With ωB97M-V//ωB97X-D3(BJ), we obtain for gaseous Mo(N(CH3)2)3(NH2NH) an energy of the triplet relative to the singlet of 28.8 kJ/mol.
Calculations on gaseous Mo(CH3CH(CH3)O)(N(CH3)2)3 with ωB97M-V//ωB97X-D3(BJ) yield an energy of the triplet relative to the singlet of 36.6 kJ/mol.
Calculations on gaseous Ir(CH3N(CH3)NH)Cl2 with PBE0-D3(BJ)//ωB97X-D3(BJ) (remark: strong spin-orbit coupling is left out) yield an energy of the triplet relative to the singlet of 10.6 kJ/mol.
Calculations on gaseous PtCp(OH)3 with r2SCAN-D4//ωB97X-D3(BJ) yield an energy of the triplet relative to the singlet of 2.7 kJ/mol.